surface-hydroxylated m-HfO₂(001) (7.6 OH_br/nm²), C atom (in C4HF6; bonded to 2 F and C, and to O of the surface) of reacted hexafluorobutadiene (turned into C4HF6 (with H from the slab, on Hf and O)), θ = 0.95 nm⁻² by PBEsol ΔSCF on r²SCAN+rVV10 geometries (remark: its lab check passed, but had no case like this; other products may be lower) → core-level C 1s binding energy (from the vacuum level of the adsorbate-free surface, calibrated to one measured line) 296.41 eV
α-cristobalite SiO2(101) with 2.4 OSiMe3 and 2.4 OH per nm², band of the antisymmetric C-H stretch of CH3 bonded to Si (10 modes per cell) at the reacting site after the step O-H* + SiMe3(NMe2) → O-SiMe3* + HNMe2, 1.6 nm² cell by rev-vdW-DF2 (remark: such values missed their lab check in r2SCAN+rVV10; one of several forms of this termination; the product may have lower forms) → harmonic wavenumber (intensity-weighted mean) 3021 cm-1